A (11-22) slab of NiAs-type AlAs was studied in r2SCAN, where its work function Φ equals 5.07 eV. A (31-1) slab of HfAu9 [C2/m] was studied in r2SCAN, where its work function Φ equals 4.99 eV. Within r2SCAN, the (110) surface of ThMn2Pt3Sb3 [Imm2] is found to have a work function Φ of 4.29 eV. A (112) slab of TaW2Mo [Immm] was studied in r2SCAN, where its work function Φ equals 4.70 eV. Within r2SCAN, a (010) slab of PrFeGe2 [P-1] is found to have a work function Φ of 3.25 eV. Within r2SCAN, a (110) slab of ZrIr [Cmcm] is found to have a work function Φ of 4.13 eV. Within r2SCAN, a (010) slab of ScNi4As2 [Cmmm] (NSP calculation) is found to have a work function Φ of 3.29 eV. A (116) slab of MoGaAl [I41/amd] was studied in r2SCAN, where its work function Φ equals 4.48 eV.